crystal & space group & case & theory & relative volume variation [%] \\
\hline
NiSb4Te7 & P-3m1 & at 2 GPa & r2SCAN+rVV10 & -5.299 \\
Lu$_2$NBi & P4/nmm & at 8 gigapascals & DFT-r2SCAN & -7.948 \\